First-principles data

At the transition-state theory on optB88-vdW//r²SCAN+rVV10 level, the reaction O-H* + MoCl5 → O-MoCl4* + HCl at a full inhibitor layer of 1,3-diisopropylimidazol-2-ylidene (bound by IiPr + H* → C9H17N2*; 0.7 per nm²) on a-SiO2 slab with 4.1 surface OH per nm² (10 Pa gas pressure, 1.45 nm² cell) (remark: not checked against measurements; an unconfirmed saddle; one patch of a glass that a learned potential made; the slab has a lower form; with estimated vibrations) shows a log10(r_net / s⁻¹) per site at 250 °C, competing reactions neglected of -4.5, a log10(r_net / s⁻¹) per site at 400 °C, competing reactions neglected of -0.6 and a log10(r_net / s⁻¹) per site at 550 °C, competing reactions neglected of 0.7. At the transition-state theory on r²SCAN+rVV10 level, the reaction Ru(tmm)(CO)3 → Ru(tmm)(CO)2* + CO (Ru(tmm)(CO)3 = tricarbonyl(trimethylenemethane)ruthenium) at a full inhibitor layer of butanal (bound by butanal → C4H8O*; 0.9 per nm²) on amorphous Si3N4 with 4.3×10¹⁴ cm⁻² NH2 and 4.3×10¹⁴ cm⁻² NH (10 Pa gas pressure, 1.16 nm² cell) (remark: not checked against measurements; an unconfirmed saddle; its edge-sharing tetrahedra may be unusually reactive; one patch of a glass that a learned potential made; the slab has a lower form; with estimated vibrations) shows a log10(r_net / s⁻¹) per site at 150 °C, competing reactions neglected of -12.0, a log10(r_net / s⁻¹) per site at 250 °C, competing reactions neglected of -9.7 and a log10(r_net / s⁻¹) per site at 350 °C, competing reactions neglected of -8.2. According to transition-state theory on r²SCAN+rVV10, the reaction [C5HF6O2]* + HfCp(NMe2)3 → NMe2* + [C5HF6O2]Hf(C5H5)(NMe2)2* (HfCp(NMe2)3 = (cyclopentadienyl)tris(dimethylamido)hafnium) at a full inhibitor layer of hexafluoroacetylacetone (enol) (bound by Hhfac → C5HO2F6* + ½ H2; 2.5 per nm²) on clean Ru(0001) surface (10 Pa gas pressure, 1.57 nm² cell) (remark: not checked against measurements; from a constrained structure, not a true saddle; the final products' energy is unknown; with estimated vibrations) has a log10(r_net / s⁻¹) per site at 150 °C, competing reactions neglected of -44.0, a log10(r_net / s⁻¹) per site at 250 °C, competing reactions neglected of -36.9 and a log10(r_net / s⁻¹) per site at 350 °C, competing reactions neglected of -32.1. According to transition-state theory on optB88-vdW//r²SCAN+rVV10, the reaction MoOCl4 → MoOCl3* + Cl* on amorphous Al2O3 slab terminated by 7.2 F per nm² (10 Pa gas pressure, 1.11 nm² cell) (remark: r2SCAN+rVV10 missed its lab check on sticking probabilities; includes a rearrangement of the surface; one patch of a glass that a learned potential made; the product can fall back, so it assumes a further step that takes 1 s; the slab has a lower form; with estimated vibrations) has a log10(r_net / s⁻¹) per site at 150 °C, competing reactions neglected of -3.9, a log10(r_net / s⁻¹) per site at 250 °C, competing reactions neglected of -5.2, a log10(r_net / s⁻¹) per site at 350 °C, competing reactions neglected of -6.7 and a log10(r_net / s⁻¹) per site at 450 °C, competing reactions neglected of -7.8. According to transition-state theory on rev-vdW-DF2//r²SCAN+rVV10, the reaction O-H* + Hf(MeCp)2Me(OMe) → O-Hf(MeCp)2Me* + MeOH (Hf(MeCp)2Me(OMe) = methoxo(methyl)bis(methylcyclopentadienyl)hafnium) at a full inhibitor layer of aniline (bound by aniline + OH* → C6H6N* + H2O; 4.2 per nm²), less one molecule per cell, on a-HfO2 slab with 6.7 surface OH per nm² (10 Pa gas pressure, 1.19 nm² cell) (remark: not checked against measurements; a surface atom is drawn up, over an unknown barrier; an unconfirmed saddle; one patch of a glass that a learned potential made; with estimated vibrations) has a log10(r_net / s⁻¹) per site at 150 °C, competing reactions neglected of -21.2, a log10(r_net / s⁻¹) per site at 250 °C, competing reactions neglected of -17.9 and a log10(r_net / s⁻¹) per site at 350 °C, competing reactions neglected of -15.7.